We ran r2SCAN meta-GGA on MnP-type NiSi with Ru substituted on Si sites at the (110) twin boundary (substituting for Si 0.2 Å from the boundary plane, one solute atom per 0.68 nm²) (remark: not checked against measurements; the solute relaxes over 1 Å off that site) and found that its E_seg relative to a substitutional site in bulk NiSi (negative if bound) is -0.82 eV.